First-principles data

B3LYP predicts that ordered In₀.₁₂₅Ga₀.₈₇₅Sb in F4̄3m (remark: doubtful: it includes the strain energy of another functional's geometry) has an excess enthalpy over a mechanical mixture of F4̄3m InSb and F4̄3m GaSb of 9.878 meV atom⁻¹.

MS2 predicts that ordered In₀.₃₇₅Ga₀.₆₂₅Sb in I4̄m2 has an excess enthalpy over a mechanical mixture of F4̄3m InSb and F4̄3m GaSb of 18.27 meV atom⁻¹.